Computed values

SnGeSeS (space group #26), temperature: 900, bands: hse06, carriers: electrons, doping: 19 by strained cells' stresses (r2SCAN+rVV10) => longitudinal modulus, as AMSET was given it 62 GPa
CdGe6Te7 (space group #146), temperature: 600, bands: hse06, carriers: holes, doping: 19 by strained cells' stresses (r2SCAN+rVV10) => longitudinal modulus, as AMSET was given it 60 GPa
In2GaAlSiTe4 (space group P-3m1) by strained cells' stresses (r2SCAN+rVV10) => longitudinal modulus, as AMSET was given it 49 GPa
CdZnSeS (space group #160) by strained cells' stresses (r2SCAN) => longitudinal modulus, as AMSET was given it 89 GPa